DFT results

| Crystal | Symmetry | System | Method | Remark | Migration barrier at a hydrostatic volume change of -1.5% [eV] | Migration barrier at a hydrostatic volume change of +1.5% [eV] | Migration barrier at -2% biaxial strain in the (001) plane [eV] | Migration barrier at +2% biaxial strain in the (001) plane [eV] | Migration barrier at -1% strain under uniaxial stress along [100] [eV] | Migration barrier at +1% strain under uniaxial stress along [100] [eV] |
|---|---|---|---|---|---|---|---|---|---|---|
| polar orthorhombic HfO₂ | Pca2₁, #29 | vacancy-mediated nitrogen diffusion on the oxygen sublattice, path: the lowest for long-range travel along one line, charge -1 | DFT-r2SCAN | a change of spin could lower the barrier; a rival form or path lies close; not checked against measurements | 2.763 | 2.651 | 2.603 | 2.777 | 2.686 | 2.731 |